Crystal	System	Functional	Remark	Adsorption energy of the reactant before it reacts (negative values mean binding) [eV]
hydroxylated (101) surface of α-cristobalite SiO2, 4.9 OH nm⁻², all single silanols	reaction O-SnMe(NMe2)2* + O3 → O-Sn(NMe2)2(OOOMe)* (oxidant's insertion; following O-H* + SnMe(NMe2)3 → O-SnMe(NMe2)2* + HNMe2; the grafted Sn is bonded to one O of the surface), cell cross-section 1.63 nm² parallel to the surface	HSE06-D3(BJ)//r2SCAN+rVV10	not checked against measurements; the surface has already gained unpaired spins	-0.81